DFT-HSE06 run on gallium nitride, B_{Ga}–Ga_{i} pair, charge 0, spin 1/2, about Cs symmetry, nucleus: Ga with 4 N at 1.97 to 2.01 Å, 2.5 Å from the atom with the most spin (remark: the isotropic part lacks core polarization) finished: principal ⁶⁹Ga hyperfine value (smallest in size) = 22.4 MHz, principal ⁶⁹Ga hyperfine value (middle in size) = 22.9 MHz, principal ⁶⁹Ga hyperfine value (largest in size) = 36.5 MHz
DFT-HSE06 run on zinc-blende GaP (space group F-43m), O on P's site next to Zn on Ga's site, charge -1, spin 1/2, about Cs symmetry, nucleus: Ga with 3 P at 2.38 to 2.39 Å, with the most spin (remark: this charge is never the stable one; the isotropic part lacks core polarization) finished: principal ⁶⁹Ga hyperfine value (smallest in size) = 2140 MHz, principal ⁶⁹Ga hyperfine value (middle in size) = 2140 MHz, principal ⁶⁹Ga hyperfine value (largest in size) = 2361 MHz
DFT-HSE06 run on monoclinic gallium oxide, Ca_{Ga}–v_{O} pair, charge +3, spin 1, on the Ga site with 4 O at a mean 1.84 Å and the O site with 3 Ga at a mean 1.91 Å, about C1 symmetry, nucleus: Ga with 4 O at 1.82 to 1.86 Å, 3.38 Å from the atom with the most spin (remark: the isotropic part lacks core polarization) finished: principal ⁶⁹Ga hyperfine value (smallest in size) = -6.85 MHz, principal ⁶⁹Ga hyperfine value (middle in size) = -7.54 MHz, principal ⁶⁹Ga hyperfine value (largest in size) = -7.65 MHz
DFT-HSE06 run on diamond cubic Si (space group Fd-3m), Ga on Si's site next to Pt on Si's site, charge 0, spin 1/2, about Cs symmetry, nucleus: Ga with 3 Si at 2.39 to 2.41 Å and 1 Pt at 2.50 Å, part of the defect, 2.5 Å from the atom with the most spin (remark: the isotropic part lacks core polarization) finished: principal ⁶⁹Ga hyperfine value (smallest in size) = -36.1 MHz, principal ⁶⁹Ga hyperfine value (middle in size) = -43.9 MHz, principal ⁶⁹Ga hyperfine value (largest in size) = -48.4 MHz